With PBEsol on HSE06 geometries, we obtain for the magnesium–fluorine complex (Mg_Si–F_i) in 4H-SiC (4H polytype, charge 0, spin 1/2, on the quasi-cubic site of Si, about Cs symmetry, nucleus: C with 3 Si at 1.81 to 1.83 Å and 1 Mg at 2.02 Å, 3.61 Å from the atom with the most spin, mean of 2 alike) an isotropic ¹³C hyperfine coupling constant of 3.09 MHz, an axial component b of the carbon-13 hyperfine tensor (A∥ = a + 2b) of 5.95 MHz and a N↑ − N↓ in the atom's Voronoi cell of 0.058 electrons.
Calculations on a zirconium substitutional in cubic diamond (C) (charge -1, spin 1/2, about D2d symmetry, nucleus: C with 4 C at 1.48 to 1.57 Å, 2.61 Å from the atom with the most spin, mean of 8 alike) with r²SCAN on HSE06 geometries (remark: in a test radical the isotropic part was over 25% off the all-electron value) yield an isotropic ¹³C hyperfine coupling constant of 57.3 MHz and an axial component b of the carbon-13 hyperfine tensor (A∥ = a + 2b) of 0.85 MHz.